First-principles data

We ran PBE0@PBE on a two-dimensional (2D) nanosheet of Sn2S3Se (space group Pmc2_1, No. 26) (thickness of 2 layers) and found that its calculated smallest direct gap is 2.371 eV.
We ran DFT (PBE) on bismuth incorporated on the niobium sublattice (Bi_Nb) in a sheet of NbSe2 (14.3% Bi doping) and found that its work function is 5.5 eV.